We ran HSE06 on r2SCAN geometries on SnO₂ (No. 136) (rutile-type structure, in tension along [001], other stresses relaxed) (remark: past the first instability in r2SCAN; on a coarse k-mesh that may miss the band edges) and found that its bandgap at the r2SCAN peak stress is 1.81 eV.
When a C atom (bonded to 3 H and N; one of 6 alike) of intact adsorbed SiH(NMe2)3 on bare W(110) (coverage 0.88 per nm²) is calculated with r2SCAN+rVV10 (remark: at best metastable, as a reacted form is lower), the shortest C-H bond distance is 1.09 angstrom, the longest C–H bond length is 1.10 angstrom, the interatomic distance between bonded C and N atoms is 1.48 angstrom and the vertical position with respect to the top non-H surface atom prior to adsorption is 3.1 angstrom.
When the reaction [Al(H₂O)₆]³⁺ + C₉H₆NO⁻ ⇌ [Al(C₉H₆NO)(H₂O)₄]²⁺ + 2 H₂O in aqueous solution (ligand, in any protonation state: 8-hydroxyquinolinate) is calculated with r2SCAN-D4/SMD//B3LYP-D4 with 12 explicit outer waters (remark: the same calculation in ωB97M-V/SMD missed its lab check; the method's mean absolute error on like measurements is 2.9 log units), the common logarithm of the equilibrium binding constant at 25 °C is 10.2.
We ran r2SCAN on an In atom (bonded to 6 O; 3.81 Å from the defect) at an O vacancy (charge +2; the missing O was bonded to 2 In and 2 Zn; nearest metals Zn at 2.2 Å, In at 2.3 Å, In at 2.5 Å, Zn at 2.5 Å and In at 3.4 Å) in amorphous In-Ga-Zn oxide (In:Ga:Zn = 10:1:1) (remark: such values missed their lab check, which had only other elements; a learned potential made the glass; the sign means little, as η is near 1) and found that its ¹¹⁵In quadrupolar coupling constant C_Q is -200 MHz and its electric field gradient asymmetry parameter is 0.96.
We ran r2SCAN on an O atom (bonded to 2 In, 1 Ga and 1 Zn; 3.18 Å from the defect) at an O vacancy holding one H (charge +1; as H on metal; the missing O was bonded to 1 In, 2 Ga and 1 Zn; nearest metals Ga at 1.9 Å, In at 2.4 Å, Zn at 2.5 Å, Ga at 2.6 Å and Ga at 3.5 Å) in a-InGaZnO (In:Ga:Zn = 3:2:1) (remark: such values missed their lab check; a learned potential made the glass) and found that its oxygen-17 quadrupolar coupling C_Q is 2.54 MHz and its electric field gradient asymmetry parameter is 0.59.
When the reaction CO2* → CO* + O* on Ru/Si-terminated CsCl-type RuSi(110) precovered with 6.2 CO per nm² (0.97 nm² cell) is calculated with r2SCAN+rVV10//rev-vdW-DF2 (remark: the same calculation in rev-vdW-DF2 missed its lab check on clean surfaces' barriers; any barrier to entering the layer is left out), the transition-state energy relative to the gas-phase reactant is -0.18 eV.
When an O atom (of a hydroxyl; neighbours Zn at 2.12 Å (which has 4 O), In at 2.13 Å (5 O), In at 2.25 Å (6 O); H at 1.023 Å; 1.02 Å from the defect) at interstitial H (charge +1; as a hydroxyl; nearest metals In at 2.6 Å, In at 2.7 Å, In at 2.7 Å, Zn at 2.8 Å and In at 2.9 Å) in In-Zn-O in the amorphous phase (In:Zn at. ratio 2:1) (1 eV broadening, energy scale calibrated to ZnO's measured peak) is calculated with LAK with a full core hole on r2SCAN geometries (remark: not checked against measurements; a learned potential made the glass; includes a lasting rearrangement of the glass), the O K-edge absorption cross section at the 1st of 2 peaks is 0.95 Mb and the cross section at the 2nd of 2 maxima in the O K-edge NEXAFS is 1.17 Mb.
We ran r2SCAN on Ru substituting for Si at the coincidence interface of C54 TiSi2(001) with Ru(0001) (one solute atom per 0.79 nm², matched at 1:3 surface cells, rotated by 29.9°, Ru strained by 2% and 1.4%, with a the shortest axis and c the longest) (remark: this method missed its lab check; an idealized interface, with no sites tried inside the Ru; the conductor would break within itself first) and found that its solute-induced change in the work of separation per solute atom in the Rice-Wang model, solute on the TiSi₂ side after fracture (negative = embrittling) is -1.07 eV and its segregation-induced change in W_sep per unit area (solute staying on the TiSi₂ fracture surface) is -0.22 J/m².
When the etch reaction ZnF2(s) + Hacnac(g) → ZnF(acnac)(g) + HF(g) (acnac = 4-iminopent-2-en-2-olate) of solid ZnF₂ (P42/mnm) is calculated with ωB97M-V//r2SCAN+rVV10 (remark: only r2SCAN+rVV10 has a lab check's verdict), the net reaction energy per atom removed is 2.12 eV.
We ran DD-PBE0 on HSE06 geometries on Ge on Y's site next to N on O's site in cubic Y2O3 (Ia-3) (charge -1, spin 1/2, on the Y site with 6 O at a mean 2.28 Å, about C1 symmetry, nucleus: Y with 5 O at 2.24 to 2.35 Å and 1 N at 2.30 Å, 3.64 Å from the atom with the most spin) (remark: this charge is never the stable one) and found that its N↑ − N↓ in the atom's Voronoi cell is 0.016 electrons.
When a Ga atom (bonded to 4 O at 1.82 to 1.85 Å) (the higher in coupling of 2 such) in a-InGaZnO (In:Ga:Zn = 1:4:1) (defect-free, quenched sample 4) is calculated with r2SCAN with semicore states (remark: such values missed their lab check; a learned potential made the glass), the nuclear quadrupole coupling constant C_Q of ⁷¹Ga is 14.5 MHz.
We ran r2SCAN+rVV10 on the etch step (*C)3Si• + F2(g) → (*C)3SiF + F(g) (the dangling bond taking F from F2) on 4H-SiC(0001) with a monolayer of H (one on each outermost Si atom) (0.98 nm² cell) (remark: not checked against measurements; on the hexagonally stacked one of this polytype's two terraces; other bonds change too) and found that its reaction energy from separated reactants to separated products is -4.99 eV, its reaction energy before product desorption (relative to isolated reactants) is -7.22 eV and its energy required to desorb the volatile reaction product is 2.23 eV.